With DFT (r2SCAN), we obtain for the (11-20) surface plane of Zr₆FeBi₂ in No. 189 a surface formation energy of 1.3 J/m2.
With DFT (r2SCAN), we obtain for the (1 3 1) surface plane of Hf₂ZrIrN in No. 63 a surface formation energy of 2.1 J/m2.
Calculations on the (0 0 1) surface plane of bismuth tantalate in No. 2 with DFT (r2SCAN) yield a surface formation energy of 0.7 J/m2.
Calculations on the (110) surface of TcCoSi4 in I4/mcm (no spin) with DFT (r2SCAN) yield a surface formation energy of 1.2 J/m2.
With DFT (r2SCAN), we obtain for the (11-20) surface plane of Ca₉Pb₃O₂ in No. 164 a surface formation energy of 0.8 J/m2.
Calculations on the (11-20) surface plane of Cu₂HfGa in No. 194 with DFT (r2SCAN) yield a surface formation energy of 1.9 J/m2.
Calculations on the (1 1 -1) surface plane of Cu₂Ga₂Se₃S in No. 5 with r2SCAN+rVV10 yield a surface formation energy of 0.6 J/m2.
Calculations on the (3 1 0) surface plane of Cd₃Se₂S in No. 36 with r2SCAN+rVV10 yield a surface formation energy of 0.5 J/m2.
Calculations on the (001) surface of ZrNbSi in Pnma with DFT (r2SCAN) yield a surface formation energy of 2.4 J/m2.
With r2SCAN+rVV10, we obtain for the (1 3 1) surface plane of TaNbB in No. 63 a surface formation energy of 3.5 J/m2.
Calculations on the (3 1 0) surface plane of SrW₄O₁₂ in No. 229 with r2SCAN+rVV10 yield a surface formation energy of 1.3 J/m2.
Calculations on the (1 1 0) surface plane of SrAu₂O₄ in No. 88 with DFT (r2SCAN) yield a surface formation energy of 1.4 J/m2.
Calculations on the (0 2 1) surface plane of Sc₅Ga₃ in No. 12 with DFT (r2SCAN) yield a surface formation energy of 1.4 J/m2.
Calculations on the (1 1 -2) surface plane of Ca₂TaMoO₆ in No. 14 with r2SCAN+U yield a surface formation energy of 1.5 J/m2.
With r2SCAN+rVV10, we obtain for the (101) surface of Cs4NbO4 in I-4 a surface formation energy of 0.1 J/m2.
With DFT-PBEsol, we obtain for the (10-10) surface plane of Y₃Rh₄Hg in No. 166 a surface formation energy of 1.6 J/m2.
With DFT (r2SCAN), we obtain for the (110) surface of CaPd3O4 in Pm-3n a surface formation energy of 1.8 J/m2.
Calculations on the (0 3 1) surface plane of DyTiFe₅Co₆ in No. 44 with DFT (r2SCAN) yield a surface formation energy of 2.3 J/m2.
With DFT (r2SCAN), we obtain for the (0 2 1) surface plane of Y₃Rh₆Ga₅ in No. 59 a surface formation energy of 1.5 J/m2.
With DFT (r2SCAN), we obtain for the (10-12) surface plane of PrPdSb in No. 194 a surface formation energy of 0.9 J/m2.
Calculations on the (1 0 3) surface plane of CdSiBi₂ in No. 122 with r2SCAN+rVV10 yield a surface formation energy of 0.5 J/m2.
With DFT (r2SCAN), we obtain for the (4 0 -1) surface plane of Cd₂Sn₂SbP₃ in No. 5 a surface formation energy of 0.6 J/m2.
Calculations on the (1 1 0) surface plane of ScRu₂Al in No. 225 with DFT (r2SCAN) yield a surface formation energy of 2.0 J/m2.
Calculations on the (1 2 0) surface plane of Tc₃Fe₁₃ in No. 38 with DFT (r2SCAN) yield a surface formation energy of 2.7 J/m2.
With DFT (r2SCAN), we obtain for the (1 1 1) surface plane of Mo₃Fe₃C in No. 227 a surface formation energy of 2.5 J/m2.
With DFT (r2SCAN), we obtain for the (1 1 0) surface plane of Ni₇PtGe₈ in No. 2 (NSP calculation) a surface formation energy of 1.4 J/m2.
With DFT (r2SCAN), we obtain for the (1 2 0) surface plane of PbZn₂SiN₄ in No. 31 a surface formation energy of 1.4 J/m2.
Calculations on the (3 0 1) surface plane of Hf₂ZrN₄ in No. 62 with r2SCAN+rVV10 (remark: may be polar) yield a surface formation energy of 2.1 J/m2.
Calculations on the (0 0 1) surface plane of Sc₃AuO in No. 74 with r2SCAN+rVV10 yield a surface formation energy of 1.9 J/m2.
Calculations on the (0 2 1) surface plane of CsAgTe₃ in No. 15 with r2SCAN+rVV10 yield a surface formation energy of 0.3 J/m2.
Calculations on the (3 1 2) surface plane of V-phase Ti₄Ni₄Si₇ (NSP calculation) with DFT (r2SCAN) yield a surface formation energy of 1.9 J/m2.
With DFT (r2SCAN), we obtain for the (0001) surface plane of Sc₅MgIn₃ in No. 193 a surface formation energy of 1.3 J/m2.